Simulation summary

We ran DFT-PBEsol on W₃Mo₂N₅ (space group Cm, No. 8) and found that its near-Fermi-level density of states (DOS, window half-width ≈ 0.2 eV) is 0.513 states/eV per atom.
We ran DFT-r2SCAN on Hf₂OCl₅ (space group I4/mmm, No. 139) (under biaxial strain of +2% in the (001) plane) and found that its near-Fermi-level density of states (DOS, window half-width ≈ 0.2 eV) is 0.342 states/eV per atom and its average in-plane stress (tensile positive) is 2.810 GPa.
We ran BLYP on Ru₃GaC (space group Pm3̄m, No. 221) and found that its near-Fermi-level density of states (DOS, window half-width ≈ 0.2 eV) is 1.094 states/eV per atom.
We ran BLYP on NaInAs (space group C2/m) and found that its near-Fermi-level density of states (DOS, window half-width ≈ 0.2 eV) is 0.080 states/eV per atom.
When Mg₂Pt₄B (space group Cmmm, No. 65) (under an applied pressure of 9 GPa) is calculated with WC, the near-Fermi-level density of states (DOS, window half-width ≈ 0.2 eV) is 0.288 states/eV per atom.
We ran DFT (LDA) on Sn₂GeCuSe₄ (space group Pm, No. 6) and found that its near-Fermi-level density of states (DOS, window half-width ≈ 0.2 eV) is 0.466 states/eV per atom.
When Ag2NiAl4 (space group R-3m) is calculated with DFT-HSE06, the near-Fermi-level density of states (DOS, window half-width ≈ 0.2 eV) is 0.229 states/eV per atom.
When Ti2V2CN3 (space group Cmmm) (+3.6% uniaxial strain along [001], other dimensions held) is calculated with TM, the near-Fermi-level density of states (DOS, window half-width ≈ 0.2 eV) is 0.495 states/eV per atom.
When Au₂CuIn (space group I4/mmm, No. 139) is calculated with r²SCAN+SOC, the near-Fermi-level density of states (DOS, window half-width ≈ 0.2 eV) is 0.273 states/eV per atom and the Fermi-surface average of vF is 13.32 10⁵ m/s.
When MnCu₃Zn₄ (space group P4/mmm, No. 123) is calculated with MS1, the near-Fermi-level density of states (DOS, window half-width ≈ 0.2 eV) is 0.319 states/eV per atom, the spin polarization near the Fermi level is -22.63 % and the maximum site-projected spin moment is 2.951 μB.
When CrIr3 (space group P63/mmc) (+2.25% uniaxial strain along [0001], other dimensions held) is calculated with DFT-r2SCAN, the near-Fermi-level density of states (DOS, window half-width ≈ 0.2 eV) is 0.752 states/eV per atom, the spin polarization near the Fermi level is 33.88 % and the maximum site-projected spin moment is 2.187 μB.
We ran rev-vdW-DF2 on Mn2Fe5Pt3 (space group P2/m) (on the lattice of Mn2Fe5Ni3) and found that its near-Fermi-level density of states (DOS, window half-width ≈ 0.2 eV) is 1.295 states/eV per atom, its spin polarization near the Fermi level is -6.36 % and its maximum site-projected spin moment is 1.515 μB.
We ran DFT-PBEsol on Fe3PtO (space group Pm-3m) (spins parallel) and found that its near-Fermi-level density of states (DOS, window half-width ≈ 0.2 eV) is 0.856 states/eV per atom, its spin polarization near the Fermi level is -78.48 % and its maximum site-projected spin moment is 2.475 μB.
When NiPtBi3 (space group P21/m) is calculated with v2-sregTM, the near-Fermi-level density of states (DOS, window half-width ≈ 0.2 eV) is 0.512 states/eV per atom.
We ran r²SCAN+SOC on PtAgCu₆ (space group P4/mmm, No. 123) (remark: doubtful) and found that its near-Fermi-level density of states (DOS, window half-width ≈ 0.2 eV) is 0.265 states/eV per atom.
We ran DFT-r2SCAN on indium monobismuthide (space group P4/nmm, No. 129) (under biaxial strain of -2.4% in the (100) plane) (remark: doubtful) and found that its near-Fermi-level density of states (DOS, window half-width ≈ 0.2 eV) is 0.246 states/eV per atom, its Fermi-surface average of vF is 6.248 10⁵ m/s and its energy difference ΔE with respect to the unstrained lattice is 4.462 meV per atom.
We ran DFT-r2SCAN on MnIrCuZn (space group F4̄3m, No. 216) (remark: not the ground state) and found that its near-Fermi-level density of states (DOS, window half-width ≈ 0.2 eV) is 0.387 states/eV per atom, its Fermi-surface average of vF is 6.362 10⁵ m/s, its spin polarization near the Fermi level is -13.50 % and its maximum site-projected spin moment is 3.724 μB.
When Ti₄CoAl₃ (space group Cm, No. 8) (under biaxial strain of -1% in the (001) plane) is calculated with DFT-PBEsol, the near-Fermi-level density of states (DOS, window half-width ≈ 0.2 eV) is 0.976 states/eV per atom, the energy difference ΔE with respect to the unstrained lattice is 1.690 meV per atom and the average in-plane stress (tensile positive) is -1.639 GPa.
When MoCo₃Si₅ (space group I4̄m2, No. 119) is calculated with DFT-r2SCAN, the near-Fermi-level density of states (DOS, window half-width ≈ 0.2 eV) is 0.290 states/eV per atom, the Voigt–Reuss–Hill shear modulus is 90.85 GPa, the polycrystalline Young's modulus (Hill) is 237.1 GPa, the elastic stiffness constant C11 is 341.7 GPa, the elastic stiffness constant C12 is 119.1 GPa and the elastic stiffness constant C13 is 150.5 GPa.
We ran DFT-HSE06 on ErLi2Au3 (space group P4/mmm) (remark: not the ground state; doubtful) and found that its near-Fermi-level density of states (DOS, window half-width ≈ 0.2 eV) is 0.319 states/eV per atom.
We ran mBEEF on MgCo₂Pb (space group P4/mmm, No. 123) and found that its near-Fermi-level density of states (DOS, window half-width ≈ 0.2 eV) is 0.519 states/eV per atom and its Fermi-surface average of vF is 2.488 10⁵ m/s.
When NbCu₃Al (space group Cmcm, No. 63) (+1.5% strain along the [001] axis, no transverse cell relaxation) is calculated with DFT-HSE06, the near-Fermi-level density of states (DOS, window half-width ≈ 0.2 eV) is 0.354 states/eV per atom.
We ran DFT-r2SCAN on ZnIn5 (space group Cmmm) and found that its near-Fermi-level density of states (DOS, window half-width ≈ 0.2 eV) is 0.420 states/eV per atom.
When Sr₂FeCrSe₆ (space group Fm3̄m, No. 225) (under an applied pressure of 4 GPa) is calculated with DFT-PBEsol, the near-Fermi-level density of states (DOS, window half-width ≈ 0.2 eV) is 0.892 states/eV per atom, the spin polarization near the Fermi level is 13.06 % and the maximum site-projected spin moment is 2.657 μB.